DFT results

Task: estimate the DFT (PBEsol) result for ScCr2 (P6_3/mmc, no. 194).
Answer: mean density of states in a window of roughly ±0.4 eV centred on EF 1.361 states/eV per atom

Task: estimate the r2SCAN meta-GGA result for Pb3ZrNb2O9 (Cmmm).
Answer: mean density of states in a window of roughly ±0.4 eV centred on EF 0.314 states/eV per atom